Simulation summary

Within r2SCAN on r2SCAN+rVV10 geometries, a surface O atom (bonded to 2 Si; 2.4 Å below the surface's top heavy atom; one of 7 alike) of α-quartz SiO2(0001) with 9.7 F per nm² is found to have a Bader atomic charge q(O) in the electronic ground state of -1.61 e and a Bader charge on core-ionised O, counting the hole's positive charge of -0.89 e. A Mo-for-Hf substitution in baddeleyite-type HfO2 (charge +2, atom: O with 1 Mo at 1.85 Å and 2 Hf at 2.21 to 2.28 Å, 1.8 Å from the defect) was studied in DFT (r2SCAN), where its ground-state q_Bader(O) equals -1.09 e and its Δq_Bader(O) relative to the pristine bulk equals 0.20 e. Within DFT (r2SCAN), Mg on Al's site next to a vacancy of O in α-Al2O3 (R-3c) (charge +1, atom: O with 3 Al at 1.80 to 1.95 Å and 1 Mg at 1.91 Å, 1.9 Å from the defect) is found to have a ground-state q_Bader(O) of -1.65 e and a Δq_Bader(O) relative to the pristine bulk of 0.02 e.